First-principles data

formula & symmetry & system & method & remark & largest moment on an atom in PBEsol [μB] \\
\hline
Dy$_{2}$Ni$_{3}$B$_{6}$ & Cmmm, orthorhombic & compare: mixture & DFT (PBEsol) & 4f moments left out & 0.00 \\